Calculated properties

Compound	Symmetry	Case	Method	Computed band gap [eV]	expt.
β-gallium oxide	C2/m, no. 12	+3% uniaxial strain along [010]	HSE06@PBE	3.5	unstrained Ga2O3 (β, C2/m): band gap 4.6 eV